* BiAs7S12 (Pm, no. 6), lattice fixed to that of BiAs7Se12: LC-ωPBE calculated electronic band gap 5.50 eV
* ordered Sr0.5Ca0.5AgAs0.5P0.5 (P-3m1, no. 164), (0001) biaxial strain, ε = +1.5%: hybrid DFT (HSE06) calculated electronic band gap 0.51 eV
* AlCdAgTe3 (Cm, no. 8), (001) biaxial strain, ε = +1.6%: MS0 calculated electronic band gap 0.76 eV
* Nb2ZrC2 (Immm, no. 71): rev-vdW-DF2 calculated electronic band gap 0.00 eV